With HSE06, we obtain for tetragonal TiRhCoIn (space group No. 119) a calculated band gap Eg of 0.00 eV.

Calculations on orthorhombic CdSnS2 (space group No. 47) with PET-OMat-S (machine-learned potential) (remark: without LO-TO splitting) yield a maximum zone-center phonon frequency (no LO-TO splitting) of 232 cm-1.

Calculations on orthorhombic Sc8Mn3SnN2 (space group No. 38) (constrained to the Sc8SnGe3N2 lattice) with HSE06 yield a calculated band gap Eg of 0.00 eV.

Calculations on LaYIn2O6 (space group P4/mmm) with GW (G0W0@HSE06) yield a calculated Eg (direct) of 4.516 eV.

Calculations on monoclinic RuAg2O2F4 (space group No. 12) (under biaxial strain of -1% in the (010) plane) with r²SCAN yield a mean atomic volume of 14.4 A^3/atom.

With r²SCAN, we obtain for SrLi2Ni (space group Cmcm) (on the lattice of SrLi2Pd) a compression modulus of 21 GPa.

With r²SCAN+D3(BJ), we obtain for trigonal Sb4TeSe3I4 (space group No. 156) a mean atomic volume of 33.9 A^3/atom.

With HSE06, we obtain for Cu2CdIn2Se5 (space group Cm) (+1.6% biaxial strain in the (001) plane) a calculated band gap Eg of 0.63 eV.

With r²SCAN, we obtain for tetragonal PtCu5 (space group No. 123) a lattice parameter a of 2.710 Å, a c-axis lattice parameter of 9.943 Å, a theoretical density of 11.66 g/cm3 and a nearest-neighbor distance averaged over all atoms of 2.511 Å.

Calculations on cubic Mn2FeGa with HSE06 (remark: doubtful) yield an electronic DOS in a window of about ±0.2 eV centered on the Fermi energy of 0.352 states/eV per atom, a spin polarisation in the vicinity of the Fermi level of 58.24 % and a maximum local spin moment of 3.772 μB.

With PBE0, we obtain for Sb2S3 (space group R-3c) (on the lattice of Sb2Se3) a calculated band gap Eg of 2.38 eV. Experimentally, unstrained Sb2S3 (orthorhombic) has a band gap of 1.7 eV (0 K, approximate).

With LDA, we obtain for trigonal Zr3NbIn2C2 (space group No. 156) an electronic DOS in a window of about ±0.2 eV centered on the Fermi energy of 0.364 states/eV per atom.